Calculations on a Ga atom (neighbours O at 1.80, 1.89, 1.90 and 1.91 Å; nearest metal Ga at 2.89 Å; 2.92 Å from the defect) at interstitial H (charge 0; as unbonded H; nearest metals Ga at 2.6 Å, Ga at 2.9 Å, Ga at 2.9 Å, Ga at 2.9 Å and Ga at 3.0 Å) in amorphous Ga₂O₃ with r2SCAN meta-GGA (remark: a learned potential made the glass; the structure isn't a minimum in HSE06; this form is never the stable one in HSE06) yield an atomic s spin population ρs in the PAW sphere of -0.001 electrons, a l = 1 projected spin population in the atom's PAW augmentation sphere of -0.001 electrons and a nd↑ − nd↓ in the atom's PAW sphere of 0.000 electrons.
With r2SCAN+rVV10, we obtain for the reaction Si-Si + HF → Si-F + H-Si of one molecule with one Si-Si bond in silicon-rich amorphous SiN:H containing 13 at.% hydrogen (modeled as Si₅₂N₅₆H₁₆) (at one 2.44 Å bond picked for a low product, with the attacked Si bonded to 3 N and 1 Si, and the leaving Si to 3 N and 1 Si at angles of 90°, 114° and 119° to the bond, in the product) (remark: the glass is a bond-switching model) an atoms-in-molecules (AIM) charge on the Si undergoing attack of 3.14 e, an atoms-in-molecules (AIM) net charge of the leaving silicon of 2.98 e, a Bader charge on the F atom of the molecule of -0.88 e and a QTAIM charge of the transferred H atom of -0.68 e.
With scalar-relativistic r2SCAN, we obtain for an isolated system of one neutral potassium atom and one neutral zinc atom (lowest-energy state found, classical scattering from the repulsive branch, K incident on Zn at rest, as a function of laboratory energy) (remark: not checked against measurements) a stopping cross section due to elastic nuclear collisions at 160 eV of 258 eV Å², a stopping cross section due to elastic nuclear collisions at 479 eV of 443 eV Å², a stopping cross section due to elastic nuclear collisions at 1598 eV of 767 eV Å² and a stopping cross section due to elastic nuclear collisions at 4794 eV of 1130 eV Å².
Calculations on Gd,Si-codoped t-HfO₂ (P42/nmc) with 6.25% Gd and 3.12% Si on the cation sublattice and 1.56% of O sites vacant for charge compensation (no applied stress, one SQS realization with cell contents Hf₂₉Gd₂SiO₆₃) with r2SCAN meta-GGA (remark: not checked against measurements; the tetragonal cell is distorted, and is tetragonal only on average) yield a short lattice constant of the pseudocubic cell of 5.090 Å, a second-longest pseudocubic lattice parameter of 5.110 Å and a pseudocubic long-axis length of 5.167 Å.
With ωB97X-D3(BJ), we obtain for gaseous GaBr3(C2H4)⁺ (doublet, cation of: tribromo(ethylene)gallium) a ZPE of 1.541 eV.
Calculations on polar orthorhombic HfO₂ (space group 29) with cation-site Gd at 6.25% and compensating O vacancies on 1.56% of the O sublattice ((111) film, 0% epitaxial strain, one Hf₃₀Gd₂O₆₃ SQS supercell) with DFT-LDA (remark: not checked against measurements) yield a mean static dielectric constant at fixed strain of 21.4, a low-frequency dielectric constant along the growth direction at constant strain of 21.3, an orientationally averaged ε∞ of 5.11, a static relative permittivity εr along the long axis a at constant strain of 19.0, an ε22(0), electronic plus ionic, at fixed strain of 23.2 and a clamped static relative permittivity along the polar axis c of 22.1.
With r2SCAN+rVV10, we obtain for the reaction Si-OH + H2O → Si-OH + H2O of one molecule with one Si-OH bond in Si₃₆O₇₅H₆ model of amorphous SiO₂ with a 1:6 OH-to-Si ratio (reaction at Si in 4-fold O coordination, cleaving a representative 1.6 Å bond to O that links 1 H and 1 Si at an angle of 126°) (remark: the glass is a bond-switching model) a transition-state ΔZPE with respect to the free molecule and the bare glass of 0.03 eV.
Calculations on the gas-phase reaction GeH3(OMe) → GeH4 + HCHO with r2SCAN-D4//PBE0-D3(BJ) (remark: not checked against measurements; a structure keeps a stray imaginary mode) yield a ΔH^‡(298 K), single step of 266.4 kJ/mol.
Calculations on a Si atom (in C4H11NSi; bonded to H and N, and to O of the surface) of the adsorbed product of the step O-SiH2(NEt2)* + H → O-SiH(NEt2)* + H2 (earlier: SiH2(NEt2)2 binds at O-H and loses NEt2 as HNEt2) on α-cristobalite SiO2(101) with 4.9 single silanols per nm² (coverage 0.61 per nm²) with HSE06 ΔSCF on r2SCAN+rVV10 geometries (remark: its lab check passed, but had no case like this; the product may have lower forms) yield an EB(Si 2p3/2) (adsorbate-free surface E_vac = 0, calibrated to one experimental line) of 107.16 eV and a Si 2p3/2 core-level shift with respect to the substrate line of -1.53 eV.
With HSE06 at r2SCAN's lattice, we obtain for the Ti-P pair (Ti_Si–P_Si) in beta-silicon nitride (space group P6₃/m) (charge 0, C1 symmetry, local vibrational mode: the only one, mainly a stretch of N-P) (remark: may lie within the host's longitudinal optical band) a harmonic vibrational frequency of 1171 1/cm.
Calculations on H_i defect in amorphous In-Ga-Zn oxide, cation ratio In:Ga:Zn = 2:1:2 (site-averaged) with r2SCAN + transition-state theory (remark: a learned potential made the glass; not checked against measurements) yield a log10 proton hopping rate [s⁻¹], lowest-Ea jump to a neighboring O, charge +1, 100 °C of 5.0, a log10 proton hopping rate [s⁻¹], lowest-Ea jump to a neighboring O, charge +1, 250 °C of 7.4 and a log10 proton hopping rate [s⁻¹], lowest-Ea jump to a neighboring O, charge +1, 400 °C of 8.6.
With DFT (PBEsol), we obtain for Ni on Ti's site in rock-salt TiN (space group Fm-3m) (remark: not checked against measurements) a lowest eigenvalue of the elastic dipole tensor (positive for lattice expansion) of 0.4 eV, a second-largest principal component of the elastic dipole tensor (positive if the defect expands the lattice) of 0.4 eV and an elastic dipole tensor, max. principal value (> 0 for expansion) of 3.4 eV.
Calculations on the reaction [C2H3O2]* + MoOCl4 → Cl* + [C2H3O2]MoOCl3* at a full inhibitor layer of acetic acid (bound by AcOH → C2H3O2* + ½ H2; 7.4 per nm²) on clean (110) facet of W (1.48 nm² of surface per supercell) with rev-vdW-DF2//r2SCAN+rVV10 (remark: not checked against measurements; from a constrained structure, not a true saddle; its electronic state is in doubt) yield a transition-state energy relative to the separated reactants of 2.47 eV.
Calculations on a free-standing HfO₂ slab (parent phase: monoclinic P21/c, orientation: (1̄11), cation layers: 2) (4 × (O → 2 F) per face per cell, cell area 44 Å²) with r2SCAN+rVV10 (remark: not checked against measurements; it may have no barrier to the lower form; only metastable; the k-mesh can miss a band edge) yield a bulk-referenced electron affinity (average of the two surfaces) of 5.54 eV.
With transition-state theory on ωB97M(2)//PBE0-D3(BJ), we obtain for the gas-phase reaction SiH3(iPr) → SiH2 + C3H8 (remark: not checked against measurements) a common logarithm of the unimolecular rate coefficient in the high-pressure limit (s⁻¹), 200 °C of -18.5, a common logarithm of the unimolecular rate coefficient in the high-pressure limit (s⁻¹), 300 °C of -12.9 and a common logarithm of the unimolecular rate coefficient in the high-pressure limit (s⁻¹), 400 °C of -9.0.
With ωB97X-D3(BJ), we obtain for gaseous Ti(OMe)3⁺ (singlet, cation of: trimethoxotitanium) a ZPE of 3.444 eV.
Calculations on the Si₂N dangling-bond center near the Si(001)–Si₃N₄ interface after H addition (at a depth of 4.4 Å in amorphous Si₃N₄ from interface 1) with r2SCAN meta-GGA (remark: one site in one model; shallow levels aren't counted; a lower structure may be missing) yield a charge state stable for all Fermi levels in the Si band gap of 0.00 e.
With rev-vdW-DF2, we obtain for the band of the Si-H stretch of SiH bonded to three Si (one mode per cell) at the reacting site after the step SiH3Cl(g) → SiH2Cl* + H* (at the two atoms of one dimer (bare Si and bare Si)) on bare Si(001)-2×1 (computational cell 2.4 nm² in area) (remark: the product may have lower forms) an average length of the bonds undergoing the stretching vibration of 1.506 Å.
With CCSD(T)//ωB97X-D3(BJ), we obtain for the gas-phase dissociative electron attachment e⁻ + ReO2(NMe2) → ReO2⁻ + NMe2 (remark: not checked against measurements; some of this molecule's thresholds have a large triples correction) a thermodynamic threshold energy at 0 K of 2.07 eV.
Calculations on an O atom (bonded to 3 In and 1 Zn; 3.81 Å from the defect) at interstitial H (charge +1; as a hydroxyl; nearest metals In at 2.8 Å, Zn at 2.9 Å, In at 3.0 Å, Zn at 3.0 Å and In at 3.1 Å) in low-density amorphous structure of InGaZnO₄ at 5.24 grams per cubic centimetre with LAK on r2SCAN geometries (remark: such values missed their lab check; a learned potential made the glass; includes a lasting rearrangement of the glass) yield a NQCC C_Q for ¹⁷O of -2.46 MHz.
Calculations on H trapped at a vacancy of Ru in RuAl (space group Pm-3m) (H next to 1 Ru) with r2SCAN meta-GGA yield a Bader charge on H of -0.44 e and a QTAIM atomic basin volume of H of 5.8 Å^3.
With RPBE//r2SCAN+rVV10, we obtain for the removal of one surface atom as Cu(g) on initially clean Cu(111) after adsorption of 4.6 O atoms per nm² (periodic surface cell, 0.66 nm² in area) (remark: not checked against measurements; an upper bound) a removal energy of the most easily removed site found, with surface species providing any ligands of 3.78 eV.
With a mean-field microkinetic model on r2SCAN+rVV10//rev-vdW-DF2 (worse than guessing on published processes), we obtain for thermal ALD of Ru on Ru(0001) from Ru(EtCp)(dmpd), then O2 (doses: 10 Pa for 2 s then 100 Pa for 10 s, with 5 s purges, dmpd: 2,4-dimethylpentadienyl) (remark: this model missed its lab check; the model has no sink for the precursor's carbon, so any that stays limits growth; self-limited growth) a net areal density of Ru atoms added per cycle at 400 °C of 1.4 atoms/nm².
With r2SCAN+rVV10, we obtain for the reaction [CHO2]* + MoO2Cl2 → Cl* + [CHO2]MoO2Cl* at a full inhibitor layer of HCOOH (bound by HCOOH + OH* → CHO2* + H2O; 4.5 per nm²), less one molecule per cell, on amorphous Al₂O₃ surface bearing 7.2 OH groups per nm² (1.11 nm² of surface per supercell) (remark: one patch of a glass that a learned potential made; other bonds change too; the slab has a lower form) a Bader charge of the reacting Al atom at the transition state of 2.59 e, a Bader charge of the reacting O atom at the transition state of -1.33 e, a Bader charge of the reacting Mo atom at the transition state of 2.54 e and a Bader charge of the reacting Cl atom at the transition state of -0.78 e.
With r2SCAN+rVV10, we obtain for the Al-terminated θ-CuAl2(110) / one sheet of h-BN / Al-terminated θ-CuAl2(110) junction (bottom→top, matched at 1:4:1 surface cells, ≤ 2.2% strain, relative twists 28° then 28° between adjacent close-packed rows, zigzag edge direction of the sheet) (remark: an idealized interface) an interlayer spacing (between the lower CuAl2 and the h-BN) of 3.10 Å, a shortest Al-B distance (between the lower CuAl2 and the h-BN) of 3.40 Å, a shortest Al-N distance (between the lower CuAl2 and the h-BN) of 3.04 Å, a shortest Cu-B distance (between the lower CuAl2 and the h-BN) of 3.80 Å and a shortest Cu-N distance (between the lower CuAl2 and the h-BN) of 3.55 Å.
With r2SCAN+rVV10, we obtain for SiMeCl3 adsorbed on hydroxylated monoclinic ZrO2(-111), with 4.5 bridging OH per nm² (associative (non-dissociative) adsorption at 0.75 nm⁻²) (remark: partly dissociated, with a bond stretched by over 18%; at best metastable, as a reacted form is lower in r2SCAN+rVV10; a bond of the surface opens) an energy cost of deforming the surface to its adsorbed geometry of 3.35 eV, an adsorbate preparation energy of 5.18 eV, an interaction energy of the deformed adsorbate and surface of -10.34 eV and a nonlocal dispersion contribution to the adsorption energy of -0.60 eV.
With DFT-LDA, we obtain for wurtzite Al0.67Sc0.33N with Gd on 16.7% of the cation sites (stress-free, one quasi-random Al24Sc16Gd8N48 cell) (remark: the same calculation in r2SCAN+rVV10 missed its lab check) a thickness-mode electromechanical coupling coefficient kt² of 28.1 %.
Calculations on the aqueous cleavage of the Si-O bond of Si(C2H5)(OH)2-OSiH3 (a cluster model of a low-k film or a silane's monolayer) by water (helped by H3PO4) (3 additional explicit H₂O, etchant at 1 mol L⁻¹, associative reaction path) with ωB97M-V/SMD//B3LYP-D4 (remark: this method missed its lab check) yield an electronic energy change on forming the reactant complex from the isolated reactants of -45.0 kJ/mol, a TS1 electronic energy relative to the free reactants (Si-O bond forms) of 6.8 kJ/mol, a relative electronic energy of the adduct intermediate (separated reactants set to zero) of 2.0 kJ/mol, an electronic energy of TS2 (Si–O bond cleavage and 2 H transfers) relative to separated reactants of 26.7 kJ/mol and an electronic energy of the post-reactive complex measured from the reactants at infinite separation of -23.3 kJ/mol.
Calculations on CoCp(CO)2 adsorbed on Ge(100)-(2×1), with one Cl on each dimer atom (coverage 0.78 per nm², intact) with ωB97M-V//r2SCAN+rVV10 (remark: not checked against measurements) yield a ΔE_ads (negative means binding) of -0.44 eV.
With rev-vdW-DF2, we obtain for the sublimation of 2 ZnCl₂(s) to Zn₂Cl₄(g) (framework structure, space group P21/c, 12 formula units per primitive cell) (remark: this method missed its lab check on differences between like compounds; this functional's sublimation energies depend on the pseudopotentials) an E_sub (no ZPE or thermal corrections) of 189.2 kJ/mol and a heat of sublimation at 298 K of 184.3 kJ/mol.
With r2SCAN+rVV10 on rev-vdW-DF2 geometries, we obtain for an ordered monolayer of the thiol C11H22S (R-SH → RS* + H*, R = undec-10-enyl, H* on a surface anion) on clean anatase TiO₂(101) surface (remark: not checked against measurements; a small difference, which magnifies errors; at one density or more, protons moved, so the layer isn't quite the equation's product) a reaction energy ΔEr per molecule inserted into the monolayer (from 2.58 to 3.45 molecules/nm², negative if downhill) of -1.4 eV and a reaction energy ΔEr per molecule inserted into the monolayer (from 3.45 to 5.17 molecules/nm², negative if downhill) of -1.7 eV.
With PBEsol + harmonic transition-state theory on rescaled r2SCAN geometries and vibrations, we obtain for Oᵢ migration in osmium (Os) (space group P6₃/mmc) (parallel to [001] (fastest direction), O₂ pressure of 1 bar, dilute-solution approximation, ignoring compound precipitation) (remark: the same calculation in r2SCAN missed its lab check on diffusivities; reaching this path from the most stable site may cost more) a base-10 logarithm of the permeability in atoms per meter per second at 100 °C of -37.1, a base-10 logarithm of the permeability in atoms per meter per second at 400 °C of -12.8 and a base-10 logarithm of the permeability in atoms per meter per second at 800 °C of -1.5.